Calculated properties

Task: estimate the optB88-vdW//rev-vdW-DF2 result for surface dissociation of adsorbed N2 to 2 adsorbed N atoms on the silicon-terminated (10-12) facet of NbSi2 (remark: the same calculation in rev-vdW-DF2 missed its lab check).
Answer: activation barrier from the adsorbed reactant 0.56 eV and energy of the transition state relative to the gas-phase reactant 0.12 eV

Q: What does r2SCAN+rVV10 give for the reaction N-H* + Hf(NMe2)4 → N-Hf(NMe2)3* + HNMe2 (first ligand exchange) on aminated monoclinic HfO2(001), with 3.8 bridging NH2 and 3.8 bridging OH per nm² (1.06 nm² cell)?
A: The length of the new Hf-N bond in the product is 2.13 Å.

Q: What does transition-state theory on HSE06-D3(BJ)//r2SCAN+rVV10 give for the reaction Ge (adatom) + Si (top layer) → Ge (top layer) + Si (adatom) (an adatom's exchange into the top layer) on clean Si(001)-2×1 with −1.5% in-plane biaxial strain (2.29 nm² cell) (remark: not checked against measurements; a bare dimer is flat rather than buckled in some state; a spin crossing wasn't calculated; its electronic state is in doubt)?
A: The log10 of the rate constant of crossing the barrier in s⁻¹ (400 °C) is 2.7, the log10 of the rate constant of crossing the barrier in s⁻¹ (600 °C) is 5.1, the log10 of the rate constant of crossing the barrier in s⁻¹ (800 °C) is 6.6 and the log10 of the rate constant of crossing the barrier in s⁻¹ (1000 °C) is 7.6.

Task: estimate the scalar-relativistic LDA result for the isolated neutral H–Y diatomic system (lowest electronic state found, spin-unrestricted) (remark: unlike r2SCAN's).
Answer: net number of unpaired spins (0.1 Å apart) 2, net number of unpaired spins (0.125 Å apart) 2, net number of unpaired spins (0.15 Å apart) 2, net number of unpaired spins (0.2 Å apart) 2, net number of unpaired spins (0.25 Å apart) 2 and net number of unpaired spins (0.3 Å apart) 2